| crystal | case | method | remark | activation barrier (from the adsorbed state) [eV] |
|---|---|---|---|---|
| OH-terminated α-cristobalite SiO<sub>2</sub>(101) (4.9 single silanols/nm²) | etch step (*O)3Si(OH) + HF(g) + H2O(g) → (*O)2SiF(OH) + *OH + H2O(g) (HF breaking the Si-O back bond, with H2O as the proton's relay), 1.63 nm² cell | r2SCAN+rVV10 | this method missed its lab check on barriers | 1.20 |